First-principles data

## Pd (palladium) [Fm-3m], interstitial O diffusion, exposed to O2 at 1 bar, extrapolated from infinite dilution, ignoring compound formation
PBEsol + harmonic transition-state theory on rescaled r2SCAN geometries and vibrations results
remark: the same calculation in r2SCAN missed its lab check on diffusivities; run without spin, though r2SCAN would give the crystal moments
log10 of the permeability in atoms/(m s) (100 °C): -4.6
log10 of the permeability in atoms/(m s) (400 °C): 5.5
log10 of the permeability in atoms/(m s) (800 °C): 10.2

## polar Pca2₁ ZrO2 containing Er on 6.25% of cation sites together with compensating O-site vacancies on 1.56% of O sites, film orientation (001), biaxial strain 0%, alloy model: one Zr30Er2O63 SQS, domain state: single, tensor axes: 1 = long axis, 3 = P direction from the fluorite reference
LDA results
remark: not checked against measurements
elastic constant C11: 382 GPa
elastic constant C22: 382 GPa
elastic constant C33: 372 GPa
elastic constant C23: 133 GPa
elastic constant C13: 131 GPa
elastic constant C12: 164 GPa

## the reaction SiO* → O* + Si* on Al/Sc-terminated Al3Sc(111)
r2SCAN+rVV10//rev-vdW-DF2 results
remark: the same calculation in rev-vdW-DF2 missed its lab check
activation barrier from the adsorbed reactant: 0.16 eV
energy of the transition state relative to the gas-phase reactant: -2.81 eV

## reaction SiF* → F* + Si* on Si-terminated C54-TiSi2(111) precovered with 8.8 Si per nm², cell cross-section 1.36 nm^2
optB88-vdW//rev-vdW-DF2 results
remark: not checked against measurements
reaction energy (each species adsorbed separately): 0.13 eV

## Mg-doped m-ZrO2 (P21/c), 3.12 cat% Mg, with 1.56% compensating O vacancies, film constrained in plane to the (111) net of the polar phase, biaxially strained by -1%, own lowest-energy orientation, alloy modeled by one Zr31MgO63 SQS
GGA-PBEsol results
remark: not checked against measurements; the monoclinic phase is strongly distorted
shortest edge of the pseudocubic cell: 5.078 Å
middle edge of the pseudocubic cell: 5.159 Å
longest edge of the pseudocubic cell: 5.345 Å

## one Zn atom on free-standing pristine hexagonal bilayer SiO2, where it lands, in a periodic sheet of 84 atoms
r2SCAN+rVV10 results
highest filled level relative to the vacuum (on the atom's side): -6.09 eV
lowest empty level relative to the vacuum (on the atom's side): -2.39 eV

## HF2⁻-induced splitting of the Si–N bond of the water-solvated silicon nitride cluster Si(NH2)3-NHSiF3, 3 additional explicit H₂O, etchant at 1 mol L⁻¹, associative reaction path
r2SCAN-D4/SMD//B3LYP-D4 results
remark: this method missed its lab check; the change with temperature is unreliable; probably overstates the barrier, as another protonated group would leave first; ωB97M-V's Si-N barriers are far below those from measured etch rates
log10 of the Eyring rate per bond in s⁻¹ (80 °C, 1 mol/L of etchant): 1.9

## amorphous SiCN:H dielectric whose H atomic fraction is 39% (represented by Si36N22C28H54), one Cl2 molecule, energetically preferred site in one glass model, centered 2.85 Å from the nearest atom of the unperturbed network, closest approach Cl–H at 2.44 Å
rev-vdW-DF2 on r2SCAN+rVV10 geometries results
remark: not checked against measurements; the glass is a bond-switching model; for the intact gas, which may also react with the glass
solution energy (from the free gas, negative if bound): -0.43 eV